Calculated properties

SnSiO4 (Cmmm), -1.5% biaxial strain in the (001) plane by PW91 => energy relative to the unstrained cell 5.647 meV/atom, mean in-plane stress, positive in tension -6.195 GPa
Fe₄NiMgO₈ (No. 160), (0001)-plane biaxial strain: -1.6% by DFT-r2SCAN (remark: not the ground state; doubtful) => energy relative to the unstrained cell 5.802 meV/atom
GaIn₂Sb₃ (No. 44), uniaxial strain ε = +3.6% along [100] by vdW-DF-cx (remark: doubtful) => energy relative to the unstrained cell 6.974 meV/atom
ordered Ge₀.₇Si₀.₃ (No. 160), (10-10)-plane biaxial strain: -0.8% by Tersoff (force field) => energy relative to the unstrained cell 1.612 meV/atom, mean in-plane stress, positive in tension -1.496 GPa
CZTS (Cu₂ZnSnS₄) (No. 121), uniaxial strain ε = +1.6% along [001] by DFT (LDA) => energy relative to the unstrained cell 0.999 meV/atom, uniaxial stress, positive in tension 1.041 GPa
NbPb₂ScO₆ (No. 25), uniaxial strain ε = +0.8% along [010] by DFT-r2SCAN => energy relative to the unstrained cell 0.421 meV/atom, uniaxial stress, positive in tension 1.357 GPa
wurtzite ZnSe (P63mc), +3% biaxial strain in the (0001) plane by DFT-r2SCAN => energy relative to the unstrained cell 15.86 meV/atom, mean in-plane stress, positive in tension 3.674 GPa
Ni₄PdPtFe₂ (No. 47), +2% biaxial strain in (001), no Poisson relaxation by EAM (force field) => energy relative to the unstrained cell 9.479 meV/atom, mean in-plane stress, positive in tension 6.026 GPa
ZrO2 (P42/nmc), -0.75% biaxial strain in the (110) plane by rigid-ion Morse (force field) (remark: doubtful) => energy relative to the unstrained cell 2.951 meV/atom, mean in-plane stress, positive in tension -5.797 GPa
ordered InP₀.₂As₀.₈ (No. 82), (001)-plane biaxial strain: +2% by PBE+D3(BJ) => energy relative to the unstrained cell 4.713 meV/atom, mean in-plane stress, positive in tension 1.335 GPa
B3 aluminum antimonide, uniaxial strain ε = +3% along [001] by DFT-PBEsol => energy relative to the unstrained cell 4.583 meV/atom, uniaxial stress, positive in tension 1.716 GPa
In₂Mn₆CN (No. 123), (001)-plane biaxial strain: -1.5% by DFT-PBEsol (remark: doubtful) => energy relative to the unstrained cell 8.737 meV/atom
ordered WS₁.₅Se₀.₅, two-dimensional structure, +1.5% in-plane biaxial strain by DFT-PBE => energy relative to the unstrained cell 6.684 meV/atom, mean in-plane stress, positive in tension 2.387 N/m
hcp gold, (11-20)-plane biaxial strain: -1.6% by PBE+D3 (remark: doubtful) => energy relative to the unstrained cell -0.010 meV/atom
Nb5C2N3 (R-3m), -1% biaxial strain in the (10-10) plane by DFT-PBE => energy relative to the unstrained cell 3.779 meV/atom, mean in-plane stress, positive in tension -5.453 GPa
ordered Mg₀.₄Zn₀.₆O (No. 8), (001)-plane biaxial strain: -2.4% by MACE-MPA-0 (machine-learned potential) => energy relative to the unstrained cell 6.693 meV/atom, mean in-plane stress, positive in tension -3.620 GPa